First-principles data

NH2/NH-terminated β-Si3N4(0001) with 6.0 NH2 nm⁻² and 6.0 NH nm⁻², surface N atom (bonded to 2 H and Si, and to Hf of the adsorbate; donating an H bond to N; level with the adsorbate-free surface's top heavy atom) beside the adsorbed product of the step Hf-N-H* + SiH2I2 → Hf-N-SiH2I* + HI (earlier: HfCl4 binds at N-H and loses Cl as HCl, then NH3 replaces the grafted group's Cl with NH2, releasing HCl (three times)), adsorbate coverage of 0.67 per nm²
functional: r²SCAN+rVV10
remark: the product may have lower forms
d_min(N–H): 1.01 Å
N-H bond length (max): 1.02 Å
N-Si bond distance: 1.73 Å
interatomic distance of the N-Hf bond (substrate to adsorbate): 2.76 Å
H···N distance of the donated hydrogen bond: 2.14 Å